Calculated properties

Compound & Space group & Method & Result & lab value \\
\hline
monoclinic lithium thallium chloride (LiTlCl4) & C2/m & r2SCAN+rVV10 & density 4.11 g/cc; formation energy with respect to competing phases 1 meV atom⁻¹; cohesive energy of the solid 2.87 eV atom⁻¹ & - \\
orthorhombic lanthanum rhodium boride (LaRh2B2) & Fddd & r²SCAN & density 8.06 g/cc; formation energy with respect to competing phases -9 meV atom⁻¹; cohesive energy of the solid 6.20 eV atom⁻¹; total density of states (TDOS) at E_F 0.38 per eV per atom & - \\
tetragonal intermetallic ScSn2 & I4_1/amd & r²SCAN & density 6.64 g/cc; formation energy with respect to competing phases -10 meV atom⁻¹; cohesive energy of the solid 3.99 eV atom⁻¹; total density of states (TDOS) at E_F 0.47 per eV per atom & - \\
X2-Y2SiO5 & C2/c & r²SCAN & density 4.43 g/cc; formation energy with respect to competing phases -36 meV atom⁻¹; cohesive energy of the solid 7.04 eV atom⁻¹ & density = 4490 kg/m³, or 4.49 g/cm³ (I2/a setting) \\